| formula | case | theory | remark | solute segregation energy, referenced to a substitutional site in bulk Ru (negative values favour segregation) [eV] |
|---|---|---|---|---|
| Pd at the [1$\bar{2}$10](10$\bar{1}$2) STGB in hcp Ru (tilt axis [1$\bar{2}$10], boundary plane (10$\bar{1}$2)) | solute swapped for a Ru atom 2.9 Å from the plane of the boundary, one per 0.69 nm² of boundary area | r²SCAN | this method missed its lab check | -0.05 |